rock-salt CdS (Fm-3m); GGA-PBEsol; energy relative to the zinc blende structure 82.43 meV/atom
GaP (R$\bar{3}$m, #166); GGA-PBEsol (remark: doubtful: it includes the strain energy of another functional's geometry); energy relative to the zinc blende structure 128.3 meV/atom
B1 SiC; non-SCC DFTB (tight binding); energy relative to the zinc blende structure 901.1 meV/atom